r²SCAN predicts that O vacancy decorated with 2 F atoms near the amorphous SiO2/amorphous InGaZnO4 interface (3.3 Å into the amorphous InGaZnO4 from interface 1) (remark: one site in one model; shallow levels aren't counted) has a stable charge across the gap of amorphous InGaZnO4 of 0.00 e.

r²SCAN predicts that oxygen-vacancy–hydrogen complex near the interface of an amorphous Al2O3 film on amorphous InGaZnO4 (0.2 Å into the amorphous InGaZnO4 from interface 1) (remark: one site in one model; shallow levels aren't counted; the passivant doesn't stay bonded at the defect; its depth differs with its charge) has a stable charge across the gap of amorphous InGaZnO4 of 3 e.

HISS predicts that an O vacancy near the interface of amorphous HfO2 on amorphous InGaZnO4 (0.9 Å into the amorphous InGaZnO4 from interface 2, at a site bonded to 2 Ga + 1 Hf) (remark: one site in one model; shallow levels aren't counted; a nearby site is lower; a lower state of another sort isn't counted; a lower structure may be missing) has a stable charge across the gap of amorphous InGaZnO4 of 2 e.